First-principles data

| compound | case | theory | remark | isotropic ¹⁷O hyperfine coupling a [MHz] | axial ¹⁷O hyperfine coupling b (A∥ = a + 2b) [MHz] | net spin on the atom (in its Voronoi cell) [electrons] |
|---|---|---|---|---|---|---|
| zircon-type hafnium silicate | (Y_Hf–H_i) defect complex, charge -1, spin 1/2, about C1 symmetry, nucleus: O with 1 Si at 1.65 Å and 2 Hf at 2.13 to 2.20 Å, 2.11 Å from the atom with the most spin | PBEsol on HSE06 geometries | this charge is never the stable one | -31.3 | -8.91 | 0.053 |